* HfO₂ in the tetragonal P42/nmc phase with 3.12% anion-site N substitution and compensating vacancies on 1.56% of the O sites, Hf₃₂O₆₁N₂ supercell, cell shape and volume relaxed to zero stress: r2SCAN (remark: the same calculation in r2SCAN+rVV10 missed its lab check; the tetragonal cell is distorted, and is tetragonal only on average; linear only in small fields) direction-averaged clamped-strain static permittivity 46.7, ε_min^S (static, smallest principal value) 19.6, middle eigenvalue of the static dielectric tensor at fixed strain 45.7, ε_max^S (static, largest principal value) 74.8
* gaseous NiHF: PBE0-D3(BJ) EBS − ET (broken-symmetry singlet vs triplet) 56.8 kJ/mol
* amorphous SiC:H with a hydrogen content of 42 at.% (simulation cell Si₄₀C₄₄H₆₀), reaction Si-CH3 + HCl → Si-Cl + CH4 of one molecule with one Si-CH3 bond, at one 1.88 Å bond picked for a low transition state and as typical, with the attacked Si bonded to 4 C, and the leaving C to 3 H and 1 Si at angles of 106°, 108° and 120° to the bond: transition-state theory on r2SCAN+rVV10 (remark: not checked against measurements; the glass is a bond-switching model; a higher saddle may lie on the way; no tunnelling or back reaction) log10 prefactor (s⁻¹, incl. ZPE term, 900 °C) 13.0
* ruthenium (space group P6₃/mmc), exchange of a solute Re atom with a neighboring Ru vacancy, d = 2.64 Å, Δ(x, y, z) = (0.33, 0.67, 0.5) in fractional coordinates: PBEsol (remark: not checked against measurements) forward hop barrier 2.42 eV
* copper (space group Fm3̄m), H atom adsorption on the (111) surface, H at the A-type step, bound to 2 step-edge and 2 step-foot Cu atoms, unreconstructed vicinal (557) surface, terrace width 12.4 Å, one H per 7.6 Å of step length: PBEsol z − z(unrelaxed step edge) -0.70 Å, lateral offset from the unrelaxed step edge toward the lower terrace 1.07 Å, minimum H-Cu distance 1.81 Å
* Pt(111) without adsorbates, one impact of a neutral 6.8 eV Xe atom, θi = 45° from the normal, impact parameters b1 = 1.53 Å and b2 = 1.54 Å (both top-layer Pt), Ts = 0 K, depth = 0 at the topmost host atom, negative above: r2SCAN molecular dynamics (remark: one trajectory, not a mean) kinetic energy of the substrate at t = 117.6 fs 0.47 eV, kinetic energy of the substrate at t = 134.5 fs 1.34 eV, kinetic energy of the substrate at t = 190.3 fs 1.12 eV, kinetic energy of the substrate at t = 243.3 fs 0.87 eV, kinetic energy of the substrate at t = 295.6 fs 0.98 eV, kinetic energy of the substrate at t = 348.1 fs 1.35 eV
* single N-for-O substitution in an amorphous oxide with cation composition In:Ga:Zn = 1:1:4, O site originally coordinated by Ga (1.84 Å), two Zn (1.99 and 2.25 Å) and In (2.18 Å): DD-PBE0 (remark: a learned potential made the glass; not checked against measurements, and a related check on crystals missed; one site in one model) O vacancy filling energy relative to ½N₂ (q = 0 empty, q = -1 filled, EF at the CBM, negative if exothermic) -0.58 eV, O vacancy filling energy relative to ½N₂ (q = +2 empty, q = -1 filled, EF at the CBM, negative if exothermic) -1.75 eV
* organosilicate glass (SiCOH) with one methyl group to three Si (modelled as Si30C10O55H30), reaction Si-O + NH3 → Si-NH2 + H-O of one molecule with one Si-O bond, at one 1.63 Å bond picked for a low product, with the attacked Si bonded to 3 O and 1 C, and the leaving O to 2 Si at an angle of 151° to the bond: transition-state theory on r2SCAN+rVV10 (remark: not checked against measurements; the glass is a bond-switching model; no tunnelling or back reaction) log10 prefactor (s⁻¹, incl. ZPE term, 25 °C) 12.6, log10 rate coefficient (s⁻¹, molecule already at the bond, 400 °C) 1.7, log10 of the number of reactions per bond per second at 400 °C when equilibrated with the gas at 1 bar -3.9, log10 prefactor (s⁻¹, incl. ZPE term, 400 °C) 12.1, log10 rate coefficient (s⁻¹, molecule already at the bond, 900 °C) 5.9, log10 of the number of reactions per bond per second at 900 °C when equilibrated with the gas at 1 bar 0.0
* reaction SeF₂(g) + e⁻ → SeF⁺(g) + F⁻(g) + e⁻: r2SCAN-D4//ωB97X-D3(BJ) (remark: not checked against measurements) Eth (thermochemical, 0 K) 10.02 eV
* aluminum (space group Fm3̄m), complex of two titanium atoms replacing two aluminum atoms, 4.96 Å pair in a 108-site cell, parent sites 4.88 Å apart, 2 host atoms common to both first shells: r2SCAN relaxation volume change ΔV_rel on pairing 0.2 Å^3, maximum displacement d_max of the host atoms 0.04 Å, Bader charge on Ti 0.91 e, minimum Ti-Al distance 2.79 Å, displacement of Ti from the ideal lattice site 0.04 Å
* polar orthorhombic (Pca21) ZrO2 with Fe on 12.5% of the cation sites and compensating vacancies on 3.12% of the O sites, stress-free, one quasi-random Zr28Fe4O62 cell, uniform polarization reversal with the polar and spacer layers swapping roles: PBEsol (remark: the same calculation in r2SCAN+rVV10 missed its lab check; real films switch at far lower fields) ideal coercive field from the steepest point of the switching energy profile, forward 8.6 MV/cm, intrinsic Ec from the steepest slope of the path (backward) 5.2 MV/cm
* gaseous NMe2Pr⁺, doublet, cation of: N,N-dimethylpropylamine: ωB97X-D3(BJ) max. Hirshfeld spin population per CH₃ group 0.12, lowest spin population on any one CH₂ group from Hirshfeld analysis 0.06, max. Hirshfeld spin population per CH₂ group 0.07, Hirshfeld spin on N 0.64
* acetylacetone (enol) adsorbed on bare Si(100), with buckled dimers (p(2×2)), coverage 0.85 per nm², reacted: split into C5H7O (on Si) and OH (on Si), 1 C-O bond opened: HSE06-D3//r2SCAN+rVV10 (remark: the same calculation in r2SCAN+rVV10 missed its lab check; other products may be lower) reactive adsorption energy relative to the gas-phase molecule (negative = exothermic) -3.46 eV
* (0001)-oriented β-Si₃N₄ with 6.0 NH₂ and 6.0 NH surface species per nm², band of the scissor of NH2 bonded to Si (2 modes per cell) at the reacting site before the step N-H* + SiMe2(NMe2)2 → N-SiMe2(NMe2)* + HNMe2, 1.5 nm² supercell: rev-vdW-DF2 (remark: not checked against measurements) per-cell infrared absorption intensity for light polarized normal to the surface 57 km/mol
* reaction Mo((CH3)3CN)2(CH3NCH2)(N(CH3)2)* → Mo((CH3)3CN)2(N(CH3)2)* + CH3NCH2* on Si-terminated hexagonal MoSi2(10-11): r2SCAN+rVV10//rev-vdW-DF2 (remark: the same calculation in rev-vdW-DF2 missed its lab check; only an estimate, as no saddle converged) barrier height from the adsorbed reactant to the transition state 0.87 eV
* two-atom system of uncharged S and As in free space, lowest-energy electronic solution found, head-on encounter, energy as ECM: scalar-relativistic Hartree-Fock (remark: not checked against measurements) distance of closest approach r0 at E = 1 eV 1.693 Å, distance of closest approach r0 at E = 3 eV 1.615 Å, distance of closest approach r0 at E = 10 eV 1.459 Å, distance of closest approach r0 at E = 30 eV 1.257 Å, distance of closest approach r0 at E = 100 eV 0.978 Å, distance of closest approach r0 at E = 300 eV 0.724 Å
* [Hg(CH₃N₅)(OH)(H₂O)₂]+ in aqueous media, distorted seesaw, singlet, ligand bound by 1 ring N, protonated at ring N; ligand, in any protonation state: 5-aminotetrazolate: B3LYP-D4/C-PCM with no outer waters highest harmonic vibrational frequency 3845 cm^-1
* carbon (space group Fd3̄m), (111) coherent twin boundary, normal strain of −3% across the plane (negative = compressive), σ⊥ held at the resulting value and its work included, one per 36 Å in a periodic cell: TASK on r2SCAN geometries (remark: not checked against measurements; a shift away from the gap comes only from the repetition) calculated band gap reduction -0.055 eV, valence-band offset relative to the perfect crystal (positive when the edge is higher) -0.017 eV, conduction band offset relative to the perfect crystal (positive upward) 0.038 eV
* the gas-phase ion-pair formation e⁻ + InHBr2 → InBr2⁺ + H⁻ + e⁻: PBE0-D3(BJ)//ωB97X-D3(BJ) (remark: not checked against measurements) Eth (thermochemical, 0 K) 9.89 eV
* intermediate in the aqueous cleavage of the Ta-N bond of TaO(OH)2-NHTaO(OH)2 (a cluster model of the oxidised surface of a nitride of Ta) by HF, 3 further explicit waters, etchant at 1 mol/L, a path on which the metal first binds the new group; at this point: with the bond whole and a new group other than water on the metal: ωB97M-V/SMD//B3LYP-D4 Wiberg bond index of the Ta–N bond to the leaving group 0.66, partial charge on the central Ta from IAO population analysis 1.98 e, leaving-nitrogen IAO charge -1.00 e, Wiberg bond order (WBO) of the new tantalum–fluorine bond 0.60
* monoclinic P21/c HfO₂, polar-phase (001) in-plane lattice, ε∥ = -3%, this phase in its lowest-energy epitaxial orientation: HSE06 on r2SCAN+rVV10 geometries (remark: not checked against measurements) energy difference from the polar Pca2_1 film, E − E_film(Pca2_1) -58.9 meV per formula unit
* aluminum antimonide, P-for-Al substitution (P_Al), μi = μi(pure element) for every species: rev-vdW-DF2 with HSE06 band edges (remark: not checked against measurements) defect formation energy at mid-gap 1.92 eV, most stable charge state with the Fermi level at midgap 0.00 e
* bare amorphous InGaZnO₄ substrate, surface Zn atom (bonded to 3 O, and to N of the adsorbate; 1.7 Å below the adsorbate-free surface's top heavy atom) beside intact adsorbed aniline, surface coverage 0.86 nm⁻²: r2SCAN ΔSCF on r2SCAN+rVV10 geometries (remark: its lab check passed, but had no case like this; one small patch, and a learned potential made the glass; its calibration, in a metal, may not carry over) Zn 2p3/2 binding energy (referenced to the vacuum level of the adsorbate-free surface, calibrated to one measured line) 1027.43 eV
* aqueous Si-N bond rupture in the Si(OSiH₃)(NH₂)₂-NHSiH₃ cluster model of Si oxynitride with F⁻ as the etching species, associative pathway, 3 additional explicit waters, etchant concentration 1 mol/L: ωB97M-V/SMD//B3LYP-D4 (remark: this method missed its lab check; in ωB97M-V/SMD it lies below a neighboring minimum, so is no barrier from that side) ΔG‡(TS2, H transfer) measured from the separated reactants at 25 °C 67.3 kJ/mol